Calculated properties

According to LDA, CuMn2InS4 in I-42m, tetragonal has a mean electron mass of 0.29 m_e.
At the PBEsol level, KGaGeO4 in I-4, tetragonal (ε_[110] = -1%, uniaxial) shows a mean electron mass of 0.52 m_e.
According to r2SCAN+rVV10, In7P4As3 in R3m, rhombohedral (R3m ordered phase, 29% dissimilar pairs) has a mean electron mass of 0.04 m_e.
At the GLLB-SC level, SnZrO3 in Amm2, orthorhombic (biaxial ε∥ = +0.5%, (010) plane) shows a mean electron mass of 0.41 m_e.
At the PBEsol level, BaSrBi4O12 in C2/m, monoclinic shows a mean electron mass of 0.41 m_e.
According to vdW-DF, KSnH in P2_1/m, monoclinic has a mean electron mass of 0.12 m_e.
At the rVV10 level, C2H6Cl5SeTa in Cmc2_1, orthorhombic (+3.38% shear deformation between [001] and [100]) (remark: doubtful) shows a mean electron mass of 3.94 m_e.
At the HSE06 level, chalcopyrite MgGeAs2 shows a mean electron mass of 0.10 m_e.
In the lab, Kr (solid, Fm-3m) shows an electron mass of 0.5 m_e (from Wannier series of methyl iodide impurity, impurity absorption spectra). At the OFR2 level, Kr in P6_3/mmc, hexagonal shows a mean electron mass of 0.55 m_e.
At the PBEsol level, CsTaH6 in R-3, rhombohedral (remark: doubtful) shows a mean electron mass of 5.96 m_e.
At the r2SCAN-L level, RbAg2AuS2 in C2/c, monoclinic shows a mean electron mass of 0.44 m_e.
According to AM05, TlPbIBr2 in Cmc21 has a mean electron mass of 0.45 m_e.
According to r2SCAN, La2AgAuO4 in P-1, triclinic (ε_[010] = -1%, uniaxial) has a mean electron mass of 0.62 m_e.
According to LDA, NaAu3ZrTe4 in P-42m (-3.6% biaxial strain in the (100) plane) has a mean electron mass of 0.31 m_e.
According to TASK, Ca5Se4Te in I4/m, tetragonal (remark: doubtful) has a mean electron mass of 0.41 m_e.
At the r2SCAN level, LiTiRhGe in F-43m, cubic (at the lattice parameters of LiHfRhGe) shows a mean electron mass of 0.86 m_e.
According to LDA, Al2NP in Cm, monoclinic has a mean electron mass of 0.30 m_e.
At the vdW-DF-cx level, Ta3NbO10 in Cm, monoclinic (biaxial ε∥ = -1.6%, (001) plane) shows a mean electron mass of 0.70 m_e.
According to r2SCAN, K2TaNbO6 in Cm, monoclinic (ε_[001] = +1%, uniaxial) has a mean electron mass of 0.65 m_e.
According to HSEsol, C28H24N2O4S4 in P-1 (at 2 GPa) has a mean electron mass of 1.57 m_e.
According to revTPSS, SiP2O7 in P6_3/m, hexagonal has a mean electron mass of 0.53 m_e.
According to HSE06, PbPdSe2O6 in C2/c, monoclinic has a mean electron mass of 1.42 m_e.
According to PBEsol, Ca4AgAuO6 in Cmcm (at 20 GPa) (remark: doubtful: the result may have an error that comes from the set-up or the analysis) has a mean electron mass of 0.62 m_e.
According to LDA, C14H14F2N2OZn in P-1, triclinic has a mean electron mass of 3.14 m_e.